Compound & Case & Method & Remark & Result \\
\hline
transformation of NH$_{3}$ plus Si(OH)$_{2}$(OSiH$_{3}$)$_{2}$ into Si(OH)$_{2}$(NH$_{2}$)(OSiH$_{3}$) plus SiH$_{3}$(OH) under aqueous conditions & in pure water, 1 M undissociated molecules, continuum solvation only & r2SCAN-D4/SMD//B3LYP-D4 & checked against only a few measurements & reaction free energy at 25 °C 51.8 kJ mol⁻¹ \\
the gas-phase dissociative ionization e⁻ + ZnCl(OEt) → Zn(OEt)⁺ + Cl + 2 e⁻ & - & r2SCAN-D4//ωB97X-D3(BJ) & not checked against measurements & thermodynamic energy threshold E$_{thr}$ at 0 K 12.68 eV \\
amorphous SiOCN containing 11 atomic percent hydrogen (modeled as Si$_{40}$O$_{40}$N$_{18}$C$_{10}$H$_{14}$) & one N2 molecule, min.-energy site, 1 cell, d(center–nearest atom) = 2.93 Å in pristine glass, min. contact d(N···H) = 2.34 Å & rev-vdW-DF2 on r2SCAN+rVV10 geometries & not checked against measurements; the glass is a bond-switching model; for the intact gas, which may also react with the glass & insertion energy (from the gas phase, negative when bound) -0.32 eV \\
amorphous 1:2:1 indium-gallium-zinc oxide & Ga atom (bonded to 5 O; 3.61 Å from the defect) at an O vacancy holding one H (charge +1; as H on metal; the missing O was bonded to 1 Ga and 3 Zn; nearest metals Zn at 1.7 Å, Zn at 1.9 Å, Zn at 2.1 Å, Ga at 2.7 Å and In at 3.5 Å) & HSE06 on r2SCAN geometries & such values missed their lab check; a learned potential made the glass & C_Q (e²qQ/h) of ⁷¹Ga 10.4 MHz \\
amorphous 10:1:1 indium-gallium-zinc oxide & In atom (with a share of the trapped electrons; neighbours O at 2.06, 2.15, 2.30 and 2.40 Å; H at 1.75 Å; nearest metal Ga at 3.24 Å; 1.75 Å from the defect) at an O vacancy holding one H (charge -1; as H on metal; the missing O was bonded to 3 In; nearest metals Ga at 1.6 Å, In at 2.1 Å, In at 2.1 Å, In at 2.2 Å and In at 3.9 Å) & r2SCAN meta-GGA & not checked against measurements; a learned potential made the glass; it may ionize in a larger cell; metals trap two of the electrons, and in HSE06 such forms are almost never as stable as charge +1; without the cell's charged background, about 0.2 eV higher per unit of positive charge; with the core hole its sign may differ & initial-state ΔBE(In 1s) vs. the In mean in the defect-free film 0.32 eV; defect-induced initial-state shift in the In 1s binding energy of the same atom 0.50 eV \\
amorphous Ga-Zn oxide (Ga:Zn = 2:1) & Zn atom (bonded to 5 O at 1.88 to 2.29 Å), defect-free, quenched sample 1 & HSE06 on r2SCAN geometries & such values missed their lab check; a learned potential made the glass & ⁶⁷Zn NQCC (C_Q) -34.2 MHz \\
amorphous ternary oxide containing indium and zinc in a mole ratio of 1 to 5 & Zn atom (with a share of the trapped electrons; neighbours O at 1.98, 1.99 and 2.00 Å; nearest metal In at 2.60 Å; 2.25 Å from the defect) at interstitial H (charge -1; as a hydroxyl; nearest metals Zn at 2.3 Å, Zn at 2.3 Å, Zn at 2.6 Å, Zn at 2.7 Å and Zn at 2.9 Å) & HSE06 ΔSCF on r2SCAN geometries & not checked against measurements; a learned potential made the glass; it may ionize in a larger cell; metals trap two of the electrons, and in HSE06 such forms are almost never as stable as charge +1; without the cell's charged background, about 0.2 eV higher per unit of positive charge & core-electron binding energy shift ΔCEBE of Zn 2p from the Zn mean in the defect-free film -0.31 eV \\
amorphous SiO$_{2}$ surface bearing 4.1 OH groups per nm² & reaction Ru(tmm)(CO)3 → Ru(tmm)(CO)2* + CO (Ru(tmm)(CO)3 = tricarbonyl(trimethylenemethane)ruthenium) at a full inhibitor layer of trimethoxy(propyl)silane (bound by Si(nPr)(OMe)3 + H* → SiC5H13O2* + CH4O; 2.8 per nm²), in-plane cell area 1.45 nm², pressure of the gas 10 Pa & transition-state theory on r2SCAN+rVV10 & not checked against measurements; a structure isn't fully relaxed; from a constrained structure, not a true saddle; one patch of a glass that a learned potential made; the final products' energy is unknown; the slab has a lower form; with estimated vibrations & log10 of the site-normalized net reaction rate in s⁻¹ at 150 °C, with competing channels neglected -74.3; log10 of the site-normalized net reaction rate in s⁻¹ at 250 °C, with competing channels neglected -60.5; log10 of the site-normalized net reaction rate in s⁻¹ at 350 °C, with competing channels neglected -51.0 \\